First-principles data

formula; case; functional; remark; F-Sn distance at the transition state (a bond that the reaction forms) [Å]; Mo-O distance at the transition state (a bond that the reaction forms) [Å]; Mo-F distance at the transition state (a bond that the reaction breaks) [Å]; lower bound on the transition state's imaginary frequency [cm-1]
clean SnO2(110) (rutile); ligand transfer O* + MoF6 → O-MoF5* + F*, which hands F to a top Sn atom (originally bonded to 5 O), surface area of 1.29 nm² per cell; r2SCAN+rVV10; "sensitive to the slab's thickness; the saddle may be that of another motion"; 1.95; 1.92; 2.73; 46